Calculated properties

Q: What does optB88-vdW give for Sn5Si3 (P-43m)?
A: The shear modulus (Hill average) is 29.14 GPa, the Young's modulus (Hill average) is 73.04 GPa and the highest zone-centre vibration of the computed cell is 315.2 cm⁻¹.

Task: estimate the PET-MAD-S 1.6 (machine-learned potential) result for KAlTe2 (I4/mcm).
Answer: volume 32.5 Å³ per atom

Task: estimate the r2SCAN meta-GGA result for the neutral As vacancy (V_As) (site 2 of 4) in In4AlPAs4 (Cm) (30-atom supercell) (remark: doubtful).
Answer: net spin moment of the cell 0.111 μB and largest spin moment on one atom 0.017 μB

Task: estimate the HSE06+D3(BJ) result for the (100) surface of VNbO4 (Imm2) (7.9 Å film).
Answer: net moment 0.33 μB per atom

Q: What does HSE06@PBE give for a freestanding sheet of 1T-hafnium(IV) selenide (P-3m1) (3 monolayers)?
A: The electron affinity is 4.66 eV.

Task: estimate the DFT (PBE) result for the neutral H vacancy (V_H) in Y2H6P3F3 (P321) (42-atom supercell) (remark: doubtful).
Answer: largest spin moment on one atom 0.079 μB

Task: estimate the WC result for a freestanding sheet of Ge2SiH (Br substituted for the outermost H atoms).
Answer: ionization potential 5.36 eV

Task: estimate the PBE0 result for Pb4Se3S (Pm-3m).
Answer: calculated widest gap near the Fermi level 1.119 eV and calculated gap between filled and empty levels 1.119 eV

Q: What does DFT (PBE) give for As incorporated on the Si sublattice (As_Si) (site 2 of 4) in Hf4Ti4Si5 (Cmmm) (sublattice concentration 1/10)?
A: The lattice constant a is 8.084 Å, the lattice constant b is 8.767 Å, the lattice constant c is 6.778 Å, the mean distance from the doped site to its 8 nearest neighbours is 2.696 Å and the change in volume per atom is 0.192 %.

Task: estimate the DFT (PBEsol) result for the AlFe2Si(110) surface (Fm-3m) (slab thickness = 7.9 Å) (remark: doubtful).
Answer: surface energy 2.51 J/m²

Q: What does DFT (PBE) give for the neutral Ta self-interstitial (Ta_i) in LuScTa2O8 (P2) (24-atom supercell)?
A: The net spin moment of the cell is 1 μB and the largest spin moment on one atom is 0.478 μB.

Q: What does DFT-LDA give for TaSnS2Se2 (Pm) (remark: doubtful: it includes the strain energy of another functional's geometry)?
A: The energy of formation is -0.67 eV per atom.

Q: What does PET-OMAD-S (machine-learned potential) give for a neutral H interstitial in ZrTaC2 (R-3m) (28-atom cell, from the pure elements)?
A: The defect formation energy is 1.14 eV.

Q: What does DFT (PBE) give for K5AuSb2 (R-3m)?
A: The lowest optical phonon at the zone centre (negative if imaginary) is 34.98 cm⁻¹.

Task: estimate the RPBE result for the SnSi3(11-20) surface (R3m) (H-terminated 4.0 Å slab).
Answer: ionization potential 4.97 eV

Task: estimate the AM05 result for In substituting for Ge in B20 CoGe (P213) (1 in 16) (remark: doubtful: it includes the strain energy of another functional's geometry).
Answer: substitution energy 1.23 eV

Q: What does PBE+D3(BJ) give for InBiSb6Te12 (Pm)?
A: The energy of mixing from BiSb3Te6 and InSb3Te6 in the R3m structure is 2.248 meV/atom.

Task: estimate the DFT (PBEsol) result for InCu3O2 (R-3m).
Answer: lattice constant a 5.705 Å, lattice constant c 9.745 Å, density 6.120 g/cm³, mean distance to the nearest neighbour 1.936 Å and shortest distance between two atoms 1.836 Å

Task: estimate the r2SCAN meta-GGA result for a (001)-oriented film of Mo (molybdenum) (around 8 Å in thickness).
Answer: density of states within about 0.2 eV of the Fermi level 1.366 states/eV per atom

Q: What does DFT (PBE) give for O incorporated on the N sublattice (O_N) in W2AlN (P63/mmc) (sublattice concentration 1/8)?
A: The lattice constant a is 2.832 Å, the lattice constant c is 14.97 Å, the mean distance from the doped site to its 6 nearest neighbours is 2.248 Å and the change in volume per atom is 0.225 %.

Q: What does DFT (PBE) give for the neutral Si vacancy (V_Si) (site 3 of 5) in GeSi5N8 (Pm) (vs. pure elements, 28 atoms/cell)?
A: The defect formation energy is 11.14 eV.

Task: estimate the r2SCAN meta-GGA result for WMoN2 (P63/mmc).
Answer: density of states within about 0.4 eV of the Fermi level 0.353 states/eV per atom

Q: What does HSE06@PBE give for a freestanding sheet of Sb4SeTe5 (C2/m) (2 monolayers)?
A: The calculated smallest direct gap is 0.666 eV.

Task: estimate the HSE06 hybrid DFT result for ScGaIn2O6 (R3).
Answer: calculated band gap 3.76 eV

Q: What does DFT (PBEsol) give for W3Re (R-3m)?
A: The density of states within about 0.2 eV of the Fermi level is 0.706 states/eV per atom and the mean Fermi velocity is 6.529 10⁵ m/s.

Q: What does MACE-MPA-0+D3(BJ) (machine-learned potential) give for iridarsenite (iridium diarsenide)?
A: The energy of formation is -0.49 eV per atom.

Task: estimate the DFT-LDA result for Cu3NiAl4 (Im-3m) (remark: doubtful: it includes the strain energy of another functional's geometry).
Answer: energy of mixing from NiAl and CuAl in the Pm-3m structure -29.07 meV/atom

Task: estimate the DFT (PBEsol) result for the neutral La vacancy (V_La) (13-fold site) in La8Te (P-62m) (27-atom supercell).
Answer: density of states within about 0.4 eV of the Fermi level 1.408 states/eV per atom

Task: estimate the HSE06@PBE result for Cs4CdPb3Br12 (Im-3m).
Answer: calculated band gap 2.17 eV

Task: estimate the PBE0@PBE result for Cl incorporated on the I sublattice (Cl_I) in dicesium tin hexaiodide double perovskite (sublattice concentration 1/24).
Answer: calculated widest gap near the Fermi level 2.321 eV and calculated gap between filled and empty levels 1.730 eV

Task: estimate the MACE-MPA-0 (machine-learned potential) result for Ta3Mo5 (Im-3m).
Answer: shear modulus (Hill average) 92.26 GPa, Young's modulus (Hill average) 249.8 GPa, elastic constant C11 494.6 GPa, elastic constant C12 180.7 GPa, elastic constant C44 63.66 GPa and highest zone-centre vibration of the computed cell 227.2 cm⁻¹

Task: estimate the DFT (PBEsol) result for the (101) surface of AgO (P42/mmc) (8.3 Å film).
Answer: mean distance to the nearest neighbour 2.044 Å, distance between the film's outermost nuclei 6.577 Å and shortest distance between two atoms 2.000 Å